Simulation summary

the gas-phase dissociative electron attachment e⁻ + Zn(NH2)2 → Zn(NH2) + NH2⁻ was studied in r²SCAN-D4//ωB97X-D3(BJ) (remark: not checked against measurements), where its Eth (thermochemical, 0 K) equals 2.91 eV.